zinc-blende GaN [F-43m], +1% biaxial strain in the (110) plane by DFT-PBEsol -> CBM effective mass 0.15 m₀ [observed: unstrained GaN (zincblende, F-43m): electron mass = 0.15 m_e]
HfWO5 [I4mm] by revPBE (remark: doubtful) -> CBM effective mass 0.46 m₀
Sr2ScNbO6 [Pmm2] by DFT-PBEsol (remark: doubtful) -> CBM effective mass 0.95 m₀
CaPbHfTiO6 [Pm], at 3 GPa by DFT-PBEsol (remark: doubtful: the cells may differ in a second way, such as a distortion that only some of them made, so their differences needn't come from the stated change) -> CBM effective mass 1.31 m₀
trigonal BaK₂S₂ [P-3m1, No. 164], -0.5% uniaxial strain along [11-20] by DFT-PBEsol -> CBM effective mass 0.32 m₀
orthorhombic CaSO₄ [Pmn2₁, No. 31] by DFT-PBEsol -> CBM effective mass 0.52 m₀
trigonal ordered MoS₀.₂₅Se₁.₇₅ [P3m1, No. 156], +1% biaxial strain in the (0001) plane, other dimensions held by PBE+D3(BJ) (remark: doubtful) -> CBM effective mass 0.71 m₀
orthorhombic ordered Ca₀.₅Sr₀.₅HfO₃ [Pmm2, No. 25] by DFT-PBE -> CBM effective mass 0.65 m₀